r2SCAN+D3(BJ) run on Pt2SSe3 (space group P21/m) finished: mean interlayer d-spacing = 5.263 Å
AM05 run on ScSbSe2Te, 2D sheet (remark: doubtful) finished: EA = 3.72 eV
DFT-PBEsol run on ZrCoZn (space group No. 157) finished: electronic DOS in a window of about ±0.4 eV centered on the Fermi energy = 0.851 states/eV per atom
DFT-PBEsol run on Zr4IrPt(101) surface (space group No. 124), 6.3 Å thick layer finished: surface energy γ = 1.98 J m-2